Computed values

formula, symmetry, functional, field gradient Vzz (Ag) [×10²¹ V/m²], field gradient's asymmetry (Ag), field gradient Vzz (In) [×10²¹ V/m²], field gradient's asymmetry (In), quadrupole coupling size (In) [MHz], highest NQR line (In) [MHz]
InHgAgF₆, "P4₂nm, no. 102", r²SCAN, 3.58, 0.73, 4.56, 0.26, 85.1, 14.1